Formula  System  Method  Remark  log10 of the net rate per site in s⁻¹ at 150 °C, ignoring competing reactions  log10 of the net rate per site in s⁻¹ at 250 °C, ignoring competing reactions  log10 of the net rate per site in s⁻¹ at 350 °C, ignoring competing reactions
methylated amorphous SiO2 (a model of SiOCH), with 2.8 Si-CH3 and 1.4 OH per nm²  reaction O-[C4H12NSi]* + Ru(EtCp)(dmpd) → O-Ru(EtCp)* + [C4H12NSi]dmpd (Ru(EtCp)(dmpd) = (2,4-dimethylpentadienyl)(ethylcyclopentadienyl)ruthenium) at a full inhibitor layer of bis(dimethylamino)dimethylsilane (bound by SiMe2(NMe2)2 + H* → SiC4H12N* + C2H7N; 0.7 per nm²), 1.45 nm² cell, gas at 10 Pa  transition-state theory on HSE06-D3(BJ)//r2SCAN+rVV10  not checked against measurements; a higher saddle may lie on the way; one patch of a glass that a learned potential made; the slab may have a lower form; with estimated vibrations  -33.6  -27.4  -23.2
amorphous Si3N4 with 4.3 NH2 and 4.3 NH per 100 Å² of surface  reaction Mo(C6H6)2 → Mo(C6H6)* + C6H6 at a full inhibitor layer of acetylacetone (enol) (bound by Hacac + NH2* → C5H7O2* + NH3; 3.4 per nm²), less one molecule per cell,, A = 1.16 nm², P = 10 Pa  transition-state theory on optB88-vdW//r2SCAN+rVV10  not checked against measurements; a structure isn't fully relaxed; an unconfirmed saddle; an upper limit; assumes that the by-product leaves freely; its edge-sharing tetrahedra may be unusually reactive; one patch of a glass that a learned potential made; the final products' energy is unknown; the slab has a lower form; with estimated vibrations  -17.3  -14.1  -11.8